{"compound": "L21 ZrNi2Ga", "system": "(110) surface, 6.4 Å film", "method": "BEEF-vdW", "remark": "doubtful", "electronic density of states near the Fermi level (within about 0.2 eV) [states/eV per atom]": 0.594}
{"compound": "Cr2Rh2C", "space_group": "R-3m", "system": "(10-11) surface, 4.7 Å film", "method": "GGA-PBEsol", "electronic density of states near the Fermi level (within about 0.2 eV) [states/eV per atom]": 0.959, "spin polarization near the Fermi level [%]": 19.43, "maximum local spin moment [Bohr magnetons]": 0.984}
{"compound": "Mg3PtPd2", "space_group": "P4/mmm, No. 123", "method": "MS-B86bl", "electronic density of states near the Fermi level (within about 0.2 eV) [states/eV per atom]": 0.234}
{"compound": "In2AlAs3", "space_group": "P-3m1", "method": "LDA", "electronic density of states near the Fermi level (within about 0.2 eV) [states/eV per atom]": 0.507}
{"compound": "Sc3Ir2Cu", "space_group": "P4/mmm, No. 123", "method": "HSE06", "electronic density of states near the Fermi level (within about 0.2 eV) [states/eV per atom]": 0.383}
{"compound": "La2CoAg", "space_group": "P2_1/m, No. 11", "system": "(010) surface, 6.7 Å film", "method": "r²SCAN", "electronic density of states near the Fermi level (within about 0.2 eV) [states/eV per atom]": 0.676}
{"compound": "PdNi3B2", "space_group": "Fmm2, No. 42", "system": "(110) surface, 7.5 Å film", "method": "GGA-PBEsol", "remark": "doubtful: the cells may differ in a second way, such as a distortion that only some of them made, so their differences needn't come from the stated change", "electronic density of states near the Fermi level (within about 0.2 eV) [states/eV per atom]": 0.621}
{"compound": "HT-TiPtGe", "space_group": "Pnma, No. 62", "system": "(010) surface, 3.9 Å film", "method": "LDA", "electronic density of states near the Fermi level (within about 0.2 eV) [states/eV per atom]": 1.042}
{"compound": "VCuAl", "system": "(001) surface slab, about 8 Å thick, with Au for the outermost Cu", "method": "WC", "electronic density of states near the Fermi level (within about 0.2 eV) [states/eV per atom]": 0.700}
{"compound": "Ti6Sn2O", "space_group": "P-3m1, No. 164", "system": "(0001) surface, 9.4 Å film", "method": "r²SCAN", "electronic density of states near the Fermi level (within about 0.2 eV) [states/eV per atom]": 1.236}
{"compound": "Ca5Ag", "space_group": "P4/mmm, No. 123", "system": "(110) surface, 5.3 Å film", "method": "r2SCAN+SOC", "electronic density of states near the Fermi level (within about 0.2 eV) [states/eV per atom]": 0.981}
{"compound": "MnPdNiGa", "space_group": "I-4m2", "system": "(100) surface, 7.6 Å film", "method": "r²SCAN", "electronic density of states near the Fermi level (within about 0.2 eV) [states/eV per atom]": 0.506, "spin polarization near the Fermi level [%]": -10.94, "maximum local spin moment [Bohr magnetons]": 4.381}
{"compound": "Mg3Pd4Al2", "space_group": "P-3m1, No. 164", "method": "r2SCAN+rVV10", "electronic density of states near the Fermi level (within about 0.2 eV) [states/eV per atom]": 0.351}
{"compound": "YSc2Hf3N6", "space_group": "C2/m", "system": "(010) surface, 9.6 Å film", "method": "r²SCAN", "electronic density of states near the Fermi level (within about 0.2 eV) [states/eV per atom]": 0.479}
{"compound": "Mn2Co3Al", "space_group": "Cmmm, No. 65", "method": "GGA-PBEsol", "electronic density of states near the Fermi level (within about 0.2 eV) [states/eV per atom]": 0.432, "spin polarization near the Fermi level [%]": 90.08, "maximum local spin moment [Bohr magnetons]": 2.625}
{"compound": "Ba5Ca", "space_group": "Amm2, No. 38", "system": "(010) surface, 8.5 Å film", "method": "r²SCAN", "remark": "doubtful: the cells may differ in a second way, such as a distortion that only some of them made, so their differences needn't come from the stated change", "electronic density of states near the Fermi level (within about 0.2 eV) [states/eV per atom]": 1.587}